Calculated properties

the gas-phase protolysis WO2(OH)Cl + H2O → WO2(OH)2 + HCl
functional: PW6B95-D3(BJ)//ωB97X-D3(BJ)
remark: the same calculation in ωB97M-V missed its lab check on activation energies
ΔH‡ (298 K, singlet path, vs. separated reactants): 40.3 kJ/mol

the gas-phase abstraction Zr(N(CH3)2)4 + CH3 → Zr(CH3NCH2)(N(CH3)2)3 + CH4
functional: PBE0-D3(BJ)//ωB97X-D3(BJ)
remark: the same calculation in ωB97M-V missed its lab check on activation energies
enthalpy of activation at 298 K (doublet pathway, from separated reactants): 15.1 kJ/mol

gas-phase ligand exchange Hf(N(CH3)2)4 + SiH2I2 → Hf(N(CH3)2)3I + SiH2IN(CH3)2
functional: ωB97M-V//ωB97X-D3(BJ)
remark: not checked against measurements
ΔH‡ (298 K, singlet path, vs. separated reactants): -21.0 kJ/mol

bimolecular gas-phase exchange PtCl2(CO)2 + In(CH3)3 → Pt(CH3)Cl(CO)2 + In(CH3)2Cl
functional: r2SCAN-D4//ωB97X-D3(BJ)
remark: not checked against measurements
ΔH‡ (298 K, singlet path, vs. separated reactants): 19.3 kJ/mol

the gas-phase abstraction Al(CH3CH(CH3)O)(CH3)2 + NH2 → Al(CH3CH(CH2)O)(CH3)2 + NH3
functional: r2SCAN-D4//ωB97X-D3(BJ)
remark: the same calculation in ωB97M-V missed its lab check on activation energies; the saddle lies below the separated products
enthalpy of activation at 298 K (doublet pathway, from separated reactants): -80.7 kJ/mol

bimolecular gas-phase exchange SiH(CH3)3 + SiH4 → SiH2(CH3)2 + SiH3CH3
functional: ωB97M-V//ωB97X-D3(BJ)
remark: not checked against measurements
ΔH‡ (298 K, singlet path, vs. separated reactants): 287.6 kJ/mol

bimolecular gas-phase exchange Si(CH3)3(OCH3) + Al(CH3)3 → Si(CH3)4 + Al(CH3O)(CH3)2
functional: PBE0-D3(BJ)//ωB97X-D3(BJ)
remark: not checked against measurements
ΔH‡ (298 K, singlet path, vs. separated reactants): 42.7 kJ/mol

V(N(CH3)2)4(g) + CH3OH(g) → V(N(CH3)2)3(CH3O)(g) + HN(CH3)2(g)
functional: PBE0-D3(BJ)//ωB97X-D3(BJ)
remark: the same calculation in ωB97M-V missed its lab check on activation energies
enthalpy of activation at 298 K (doublet pathway, from separated reactants): 11.4 kJ/mol

the gas-phase protolysis SiH2Cl2 + CH3CH2OH → SiHCl2OCH2CH3 + H2
functional: PW6B95-D3(BJ)//ωB97X-D3(BJ)
remark: the same calculation in ωB97M-V missed its lab check on activation energies
ΔH‡ (298 K, singlet path, vs. separated reactants): 102.1 kJ/mol

gas-phase proton-transfer reaction B(CH3)2(OH) + H2O → B(CH3)(OH)2 + CH4
functional: ωB97M-V//ωB97X-D3(BJ)
remark: this method missed its lab check on activation energies
ΔH‡ (298 K, singlet path, vs. separated reactants): 120.8 kJ/mol

gas-phase proton-transfer reaction PtHCl(CO)2 + H2 → PtH2(CO)2 + HCl
functional: PW6B95-D3(BJ)//ωB97X-D3(BJ)
remark: the same calculation in ωB97M-V missed its lab check on activation energies
ΔH‡ (298 K, singlet path, vs. separated reactants): 127.3 kJ/mol

gas-phase proton-transfer reaction GeCl4 + HBr → GeBrCl3 + HCl
functional: ωB97M-V//ωB97X-D3(BJ)
remark: this method missed its lab check on activation energies
ΔH‡ (298 K, singlet path, vs. separated reactants): 137.0 kJ/mol

homogeneous gas reaction SiH2Cl2 + GeH3 → SiH2Cl + GeH3Cl (abstraction route)
functional: r2SCAN-D4//ωB97X-D3(BJ)
remark: the same calculation in ωB97M-V missed its lab check on activation energies
enthalpy of activation at 298 K (doublet pathway, from separated reactants): 76.5 kJ/mol

the gas-phase protolysis Ta(CH3)(OH)2Cl2 + H2O → Ta(OH)3Cl2 + CH4
functional: r2SCAN-D4//ωB97X-D3(BJ)
remark: the same calculation in ωB97M-V missed its lab check on activation energies
ΔH‡ (298 K, singlet path, vs. separated reactants): 2.9 kJ/mol

the gas-phase protolysis BBr(OH)2 + H2O → B(OH)3 + HBr
functional: ωB97M-V//ωB97X-D3(BJ)
remark: this method missed its lab check on activation energies
ΔH‡ (298 K, singlet path, vs. separated reactants): 28.5 kJ/mol

gas-phase oxidative addition CuCp + H2O → CuHCp(OH)
functional: CCSD(T)//ωB97X-D3(BJ)
remark: the same calculation in ωB97M-V missed its lab check on activation energies; its basis overbinds saddles with such heavy atoms, so the barrier is probably too low
ΔH‡ (298 K, singlet path, vs. separated reactants): 55.3 kJ/mol

the gas-phase oxidative addition MoBr4 + CH3OH → MoH(CH3O)Br4
functional: PW6B95-D3(BJ)//ωB97X-D3(BJ)
remark: the same calculation in ωB97M-V missed its lab check on activation energies; spin-contaminated
ΔH‡ (298 K, singlet path, vs. separated reactants): 185.6 kJ/mol

gas-phase proton-transfer reaction GeH2(OCH3)2 + CH3OH → GeH(OCH3)3 + H2
functional: PW6B95-D3(BJ)//ωB97X-D3(BJ)
remark: the same calculation in ωB97M-V missed its lab check on activation energies
ΔH‡ (298 K, singlet path, vs. separated reactants): 136.3 kJ/mol

bimolecular gas-phase exchange Ti(CH3)Cl3 + AlCl3 → TiCl4 + Al(CH3)Cl2
functional: CCSD(T)//ωB97X-D3(BJ)
remark: not checked against measurements; its basis overbinds saddles with such heavy atoms, so the barrier is probably too low
ΔH‡ (298 K, singlet path, vs. separated reactants): 2.2 kJ/mol

the gas-phase reaction HfCpCl3 + B(OH)(OSiH3)2 → Hf(OB(OSiH3)2)Cl3 + CpH, second reactant: a molecular model of boron's hydroxyl; surface modeled: silica
functional: PW6B95-D3(BJ)//ωB97X-D3(BJ)
remark: not checked against measurements; another of the model's groups binds in the highest saddle, which may lie too low; part of the path wasn't followed, so the barrier may be higher
ΔH‡ (298 K, singlet path, vs. separated reactants): 65.5 kJ/mol

gas-phase proton-transfer reaction SiI(CH3)3 + HI → SiI2(CH3)2 + CH4
functional: PW6B95-D3(BJ)//ωB97X-D3(BJ)
remark: the same calculation in ωB97M-V missed its lab check on activation energies
ΔH‡ (298 K, singlet path, vs. separated reactants): 141.3 kJ/mol

gas-phase proton-transfer reaction WCl6 + CH3CH2OH → W(CH3CH2O)Cl5 + HCl
functional: ωB97M-V//ωB97X-D3(BJ) (ωB97X-V for some structures)
remark: this method missed its lab check on activation energies; part of the path wasn't followed, so the barrier may be higher
ΔH‡ (298 K, singlet path, vs. separated reactants): 56.2 kJ/mol

the gas-phase protolysis SiH2(N(CH3)2)(NH2) + NH3 → SiH(N(CH3)2)(NH2)2 + H2
functional: r2SCAN-D4//ωB97X-D3(BJ)
remark: the same calculation in ωB97M-V missed its lab check on activation energies
ΔH‡ (298 K, singlet path, vs. separated reactants): 115.3 kJ/mol

gas-phase proton-transfer reaction Mo(OH)Cl4 + H2O → Mo(OH)2Cl3 + HCl
functional: PW6B95-D3(BJ)//ωB97X-D3(BJ)
remark: the same calculation in ωB97M-V missed its lab check on activation energies
enthalpy of activation at 298 K (doublet pathway, from separated reactants): 9.7 kJ/mol

the gas-phase protolysis TaH2(CH3O)Cp2 + CH3OH → TaH(CH3O)2Cp2 + H2
functional: PW6B95-D3(BJ)//ωB97X-D3(BJ)
remark: the same calculation in ωB97M-V missed its lab check on activation energies; part of the path wasn't followed, so the barrier may be higher
ΔH‡ (298 K, singlet path, vs. separated reactants): 93.5 kJ/mol

the gas-phase protolysis TaH3Cp2 + CH3CH2OH → TaH3(CH3CH2O)Cp + CpH
functional: PW6B95-D3(BJ)//ωB97X-D3(BJ)
remark: the same calculation in ωB97M-V missed its lab check on activation energies; part of the path wasn't followed, so the barrier may be higher
ΔH‡ (298 K, singlet path, vs. separated reactants): 138.0 kJ/mol

the gas-phase protolysis W(CH3O)2F4 + CH3OH → W(CH3O)3F3 + HF
functional: PBE0-D3(BJ)//ωB97X-D3(BJ)
remark: the same calculation in ωB97M-V missed its lab check on activation energies
ΔH‡ (298 K, singlet path, vs. separated reactants): 49.3 kJ/mol

gas-phase proton-transfer reaction SiCl(CH3)3 + HBr → SiBrCl(CH3)2 + CH4
functional: ωB97M-V//ωB97X-D3(BJ)
remark: this method missed its lab check on activation energies
ΔH‡ (298 K, singlet path, vs. separated reactants): 142.3 kJ/mol

gas-phase protolysis Si(CH3)(N(CH3)2)(OCH3)2 + CH3OH → Si(N(CH3)2)(OCH3)3 + CH4
functional: PBE0-D3(BJ)//ωB97X-D3(BJ)
remark: the same calculation in ωB97M-V missed its lab check on activation energies
ΔH‡ (298 K, singlet path, vs. separated reactants): 155.1 kJ/mol

gas-phase proton-transfer reaction WCl4F2 + HF → WCl3F3 + HCl
functional: CCSD(T)//ωB97X-D3(BJ)
remark: the same calculation in ωB97M-V missed its lab check on activation energies; its basis overbinds saddles with such heavy atoms, so the barrier is probably too low
ΔH‡ (298 K, singlet path, vs. separated reactants): 69.9 kJ/mol

gas-phase protolysis TaH3Cp2 + CH3OH → TaH2(CH3O)Cp2 + H2
functional: ωB97M-V//ωB97X-D3(BJ)
remark: this method missed its lab check on activation energies
ΔH‡ (298 K, singlet path, vs. separated reactants): 124.0 kJ/mol

gas-phase protolysis RhCp(CO)2 + PH3 → Rh(PH2)(CO)2 + CpH
functional: ωB97M-V//ωB97X-D3(BJ)
remark: this method missed its lab check on activation energies; the saddle lies below the separated products
ΔH‡ (298 K, singlet path, vs. separated reactants): 104.2 kJ/mol